DFT results

trigonal GeSb₂Te₄ / GGA-PBEsol (remark: doubtful) / average DOS within approximately ±0.2 eV of the Fermi level: 0.297 states/eV per atom
Co₃NiSi₄(001) surface (P2₁), 8.9 Å film / GGA-PBE / avg. NN distance rNN: 2.314 Å / slab thickness between the outermost nuclei: 7.374 Å / shortest nearest-neighbor distance: 2.288 Å
TiCoNiAl (P4mm), (110) surface, 8.3 Å film / GGA-PBEsol / specific surface energy: 1.79 J/m2
ordered CdS₀.₆Se₀.₄ (Cm), substitutional bismuth on the selenium site (Bi(Se)) (site 2 of 2), 16.7% Bi / GGA-PBE (remark: doubtful) / total spin moment per cell: 0.333 Bohr magnetons / largest atomic spin magnetic moment: 0.068 Bohr magnetons
ordered Si₀.₅Ge₀.₅O₂(100) surface (P4̄2₁m), 8.7 Å film / HSE06@PBE / ionisation energy: 9.77 eV
hcp Y(101̄0) surface, 9.3 Å film / GGA-PBEsol / average DOS within approximately ±0.2 eV of the Fermi level: 1.976 states/eV per atom
GaAlNP (P3m1), (11-20) surface, 6.9 Å film / AM05 / ionisation energy: 5.18 eV
HfSiC2 (R3m), (11-20) surface, 9.8 Å film / PBE0@PBE / calculated lowest direct band-gap energy E_dir: 2.405 eV